Simulation summary

ZnGaAsI (P-3m1) by r²SCAN+rVV10 → calculated density 5.17 g/cm3, formation energy ΔE_cp relative to the most competing phases 81 meV/atom, E_coh per atom 2.70 eV per atom
EuSF (P4/nmm) by r²SCAN, with faces that a learned potential relaxed and DFT didn't → 5 nm particle formation energy from slabs optimized with a machine learning potential rather than DFT -2.783 eV per atom
SrSi4O9 (P-6c2) by r2SCAN → atomic volume 11.9 Å³ per atom
Sr2LuTaO6 (C2/m) by r2SCAN → static relative permittivity 30.5
Sc2Co3Si5 (C2/c) by r2SCAN → formation enthalpy -0.68 eV per atom
Sr2InTaO6 (P21/c) by DD-r²SCANH with spin-orbit coupling → difference between the lowest direct and fundamental band gaps (E_dir − E_g) in DD-r2SCANH 0.11 eV
BCl3 at 120 °C by B3LYP-D3(BJ) energies with OrbMol vibrations in transition-state theory and a hole-coating simulation → decimal logarithm of the fractional coverage on the more slowly coated surface -3.95
Pt/Pd(111) at −1.5% strain by VASP (RPBE) → d-band centre position E_d -1.97 eV, minimum energy change for swapping with a second-layer atom 0.04 eV, ORR overpotential 0.526 V
GaGe14VO32 (Cm) by r²SCAN+rVV10 → G-modulus 139 GPa, Young's modulus 350 GPa
Rb2BiF5 (Cmcm) by r2SCAN → calculated density 5.12 g/cm3, formation energy ΔE_cp relative to the most competing phases 24 meV/atom, E_coh per atom 3.82 eV per atom
NiAs-type NiBi (P63/mmc) by r2SCAN → atomic volume 19.2 Å³ per atom
+0.52%-strained Si with Ga concentration 3×10¹³ cm⁻³ by VASP (PBEsol) (remark: the next with an even envelope) → spacing to the next energy level 30.8 meV